DFT results

| Formula | Symmetry | Theory | Heat of formation [eV/atom] |
|---|---|---|---|
| HfInS2 | R-3m | RPA@r2SCAN | -1.30 |
| CdInGaSe2Te2 | C2 | r2SCAN | -0.61 |